Computed values

Within r2SCAN+rVV10 with HSE06 band edges, Fm-3m Ag(110) on Fm-3m Li2Se(110), fit 4 (remark: this method failed a lab check: a barrier's change between two metals on one substrate) is found to have an n-type Schottky barrier height of 1.39 eV and a p-type Schottky barrier height of 2.28 eV.

a Ni(001)/Ta2O5(100) (B-type pentoxide structure) stack was studied in r2SCAN+rVV10, where its interfacial separation equals 1.66 Å.

Within r2SCAN+rVV10 with HSE06 band edges, Ge(111) (Fd-3m) on SrF2(111) (Fm-3m) is found to have a band offset VBM(film) − VBM(substrate) of 4.60 eV and a band offset CBM(film) − CBM(substrate) of -3.80 eV.

TaTiSi in Fddd was studied in r2SCAN, where its formation energy from the elements equals -0.68 eV atom⁻¹.

ZrAl3(001) (I4/mmm) on ZnSnAs2(110) (I-42d) was studied in r2SCAN+rVV10 with HSE06 band edges (remark: this method failed a lab check: a barrier's change between two metals on one substrate), where its n-type Schottky barrier height equals 0.178 eV and its p-type Schottky barrier height equals 0.466 eV.

Within r2SCAN+rVV10, R-3c TeO3(01-12) on Fddd RuAl2(001), fit 2 is found to have a work of separation of 3.80 J m-2, a smallest cross-interface atomic separation of 1.81 Å and an interfacial dipole of 3.29 eV.

NdMg2(100) (Fd-3m) on KCl(100) (Fm-3m) was studied in r2SCAN+rVV10 with HSE06 band edges (remark: this method failed a lab check: a barrier's change between two metals on one substrate; 4f levels left out), where its n-type Schottky barrier height equals 1.68 eV and its p-type Schottky barrier height equals 4.91 eV.

a bilayer with arsenene on top of PbI2 was studied in r2SCAN+rVV10, where its interface binding energy equals 9.50 meV/Å^2, its interlayer spacing equals 3.77 Å and its interfacial dipole equals 0.0561 eV.

aluminum containing dissolved molybdenum at 450 kelvin was studied in r2SCAN, where its misfit volume ΔV equals -2.62 Å^3.

Within r2SCAN+rVV10, a ScPtSb(110) (F-43m)/GaSb(110) (F-43m) stack is found to have a work of separation of 1.84 J m-2, a smallest cross-interface atomic separation of 2.71 Å and an interfacial dipole of 0.125 eV.

Within r2SCAN with HSE06 band edges, TiAl on top of AlGaSb2(001) (remark: this method failed a lab check: a barrier's change between two contacts on one III–V crystal; this method failed a lab check: a barrier's change between two nitrides or other such compounds on Si or Ge) is found to have an n-type Schottky barrier height of 0.456 eV and a p-type Schottky barrier height of 0.392 eV.

Within r2SCAN+rVV10, Fm-3m TiN(100) on I-42d AgAlSe2(101) (remark: this method failed a lab check: work of separation) is found to have a work of separation of 0.963 J m-2.